{"formula": "BN", "sg": "F-43m", "case": "W on B's site, neutral, 1 unpaired electron", "xc": "HSE06", "remark": "from a small supercell, whose images affect the defect strongly; the force constants are rough", "stretching force constant between tungsten and each of its 2 nearest nitrogen atoms [eV/Å²]": 32.6, "W–N stretching force constant for the 3rd to 4th nearest N atoms [eV/Å²]": 26.6}